Crystal	System	Method	Remark	Ir-Cl distance in the transition state (breaking bond) [Å]	Cl-B distance in the transition state (forming bond) [Å]	Net Bader charge on the adsorbate in the transition state [e]	Zero-point correction to the forward barrier [eV]
ALD surface step IrCl3* + B* → IrCl2* + BCl* on Ir(111) with 21.3 nm⁻² of preadsorbed B	slab area 1.03 × 10⁻¹⁴ cm² per cell	rev-vdW-DF2	the saddle has no imaginary mode on a rigid slab; the surface itself rearranges; the layer rearranges into a higher form than its reference, and a lower one may exist; the search may have missed a lower arrangement of the layer; the barrier may be too low, as DFT didn't follow the whole path	2.39	2.82	-1.12	-0.04